Simulation summary

Q: What does RPBE at r²SCAN's lattice give for C on Si's site next to a vacancy of N in beta-Si3N4 in P63/m (charge +1, Cs symmetry)?
A: The mean distance from C to 3 N neighbours (for the defect's C) is 1.395 Å.